First-principles data

- Ca2In [P-62m]: HSE12 (remark: doubtful) average DOS within approximately ±0.2 eV of the Fermi level 0.305 states/eV per atom
- Mg4Li3Ge [R-3m]: GGA-PBEsol average DOS within approximately ±0.2 eV of the Fermi level 0.356 states/eV per atom
- MoSTe [P3m1]: DFT-LDA average DOS within approximately ±0.2 eV of the Fermi level 0.398 states/eV per atom
- Pt2In [Fm-3m], P = 15 GPa: GGA-PBEsol average DOS within approximately ±0.2 eV of the Fermi level 0.295 states/eV per atom, average Fermi velocity 9.426 10⁵ m/s, enthalpy relative to the P63/mmc phase 475.7 meV atom⁻¹
- Zr4Ti2WBi [Amm2]: r2SCAN meta-GGA average DOS within approximately ±0.2 eV of the Fermi level 0.768 states/eV per atom
- La4PTe3 [R-3m]: r2SCAN meta-GGA average DOS within approximately ±0.2 eV of the Fermi level 0.509 states/eV per atom, total energy with respect to the Cmmm structure 4.35 meV atom⁻¹
- GaBSi4As2 [I-4]: WC average DOS within approximately ±0.2 eV of the Fermi level 0.037 states/eV per atom
- cerium fluorosulfide [P4/nmm]: OFR2 (remark: doubtful: the average over energy may be far from the value at the Fermi level itself, and can even change the other way) average DOS within approximately ±0.2 eV of the Fermi level 1.586 states/eV per atom
- Cd2ZnTe3 [Immm]: r2SCAN meta-GGA average DOS within approximately ±0.2 eV of the Fermi level 0.437 states/eV per atom
- hafnium(III) nitride [P63/mmc], -2.25% uniaxial deformation along [0001]: r2SCAN+rVV10 average DOS within approximately ±0.2 eV of the Fermi level 0.227 states/eV per atom, strain energy 10.35 meV atom⁻¹, uniaxial stress σ (positive in tension) -13.10 GPa
- YPdAu4 [F-43m]: DFT-LDA average DOS within approximately ±0.2 eV of the Fermi level 0.514 states/eV per atom
- In2AlSe4 [I-4], (001) biaxial strain, ε∥ = +1.5%, ε⊥ = 0: r2SCAN meta-GGA average DOS within approximately ±0.2 eV of the Fermi level 0.335 states/eV per atom, strain energy 2.475 meV atom⁻¹, mean in-plane stress (negative in compression) 0.879 GPa
- NbNiCo2 [P4/mmm]: DFT-LDA average DOS within approximately ±0.2 eV of the Fermi level 0.921 states/eV per atom, average Fermi velocity 2.116 10⁵ m/s, spin polarisation near the Fermi level -20.80 %, largest atomic spin magnetic moment 0.249 μ_B
- TiWAs [P-62m]: HSE06 hybrid DFT average DOS within approximately ±0.2 eV of the Fermi level 0.228 states/eV per atom
- FeSi2 [P6/mmm]: optB88-vdW average DOS within approximately ±0.2 eV of the Fermi level 0.571 states/eV per atom, average Fermi velocity 4.876 10⁵ m/s, spin polarisation near the Fermi level -25.81 %, largest atomic spin magnetic moment 2.300 μ_B
- FePd2Ni [P2/m], P = 8 GPa: vdW-DF-C09 average DOS within approximately ±0.2 eV of the Fermi level 0.959 states/eV per atom, average Fermi velocity 3.039 10⁵ m/s, spin polarisation near the Fermi level -69.90 %, largest atomic spin magnetic moment 2.938 μ_B